Calculated properties

When In on C's site in C (space group Fd-3m) (charge +1, 2 unpaired electrons, no free-carrier scattering) is calculated with r²SCAN + T-matrix and Boltzmann transport (remark: this method missed its lab check on dopants that give free carriers; leaves out scattering by the defect's spin or reorientation; rough, as its spin state depends on the k-points), the threshold defect concentration (lowering the lattice thermal conductivity at 300 K by 10%) is 7.3e+17 cm⁻³ and the threshold defect concentration (lowering the lattice thermal conductivity at 300 K by 50%) is 1.1e+19 cm⁻³.
We ran r²SCAN+rVV10 on Hf₀.₅Zr₀.₅O₂ (polar orthorhombic Pca2₁) doped with Ca on 6.25% of the cation sublattice and charge-balanced by vacancies on 3.12% of O sites (0 GPa, Hf₁₅Zr₁₅Ca₂O₆₂ quasirandom supercell, single configuration) (remark: not checked against measurements) and found that its lattice constant a is 5.257 Å, its lattice constant b is 5.045 Å and its lattice constant c is 5.103 Å.
We ran r²SCAN on an O atom (bonded to 3 In and 1 Ga at 1.86 to 2.35 Å) in amorphous InGaZnO_x (In/Ga/Zn molar ratio 5/1/6) (non-defective cell, melt-quench realization 2) (remark: such values missed their lab check; a learned potential made the glass) and found that its quadrupole coupling C_Q of ¹⁷O is 3.21 MHz and its field-gradient asymmetry η is 0.86.
We ran r²SCAN on an O atom (bonded to 1 In, 1 Ga and 1 Zn; 2.86 Å from the defect) at an O vacancy (charge 0; the missing O was bonded to 1 In, 1 Ga and 1 Zn; nearest metals Zn at 1.5 Å, Ga at 1.7 Å, In at 2.1 Å, Ga at 2.9 Å and Zn at 3.5 Å) in amorphous InGaZnO_x (In/Ga/Zn molar ratio 2/1/1) (remark: such values missed their lab check; a learned potential made the glass) and found that its quadrupole coupling C_Q of ¹⁷O is 4.60 MHz and its field-gradient asymmetry η is 0.34.
We ran scalar-relativistic LDA on a system of two uncharged Ta atoms in free space (lowest electronic state obtained, classical binary collision, repulsive part of the potential only, energy in the centre-of-mass frame) (remark: not checked against measurements) and found that its momentum-transfer cross section (at 100 eV) is 4.85 Å², its momentum-transfer cross section (at 300 eV) is 3.36 Å², its momentum-transfer cross section (at 1000 eV) is 2.08 Å² and its momentum-transfer cross section (at 3000 eV) is 1.24 Å².
When the H₃PO₄-aided reaction of Si(NH₂)₂(OH)-NHSiH₃ (SiN cluster model) with liquid water to break the Si-N bond (with 3 extra explicit water molecules and 1 M etchant, via an associative route) is calculated with ωB97M-V/C-PCM//B3LYP-D4 (remark: this method missed its lab check; probably overstates the barrier, as another protonated group would leave first; ωB97M-V's Si-N barriers are far below those from measured etch rates), the Gibbs energy barrier at 25 °C (largest rise from the reactants or any minimum reached first) is 62.4 kJ/mol and the log10 of the Eyring rate per bond in s⁻¹ (25 °C, 1 mol/L of etchant) is 1.9.
When the reaction WOF4* + H* → WOF3* + HF* on Si-terminated tetragonal WSi2(112) is calculated with rev-vdW-DF2, the W-F distance in the transition state (breaking bond) is 2.16 Å, the F-H distance in the transition state (forming bond) is 1.23 Å, the magnitude of the transition state's imaginary frequency (rigid slab) is 901 cm-1, the net Bader charge on the adsorbate in the transition state is -0.41 e and the zero-point correction to the forward barrier is -0.10 eV.
We ran rev-vdW-DF2 on O_ad on the (111) face of Cu (O coverage 5.9 atoms/nm² (3 per cell), most weakly bound adatom at its most stable site, the rest staying adsorbed) and found that its largest displacement of a host atom (in the cell, from all its O atoms together) is 1.06 Å and its strain energy of the host lattice (in the cell, from all its O atoms together) is 1.02 eV.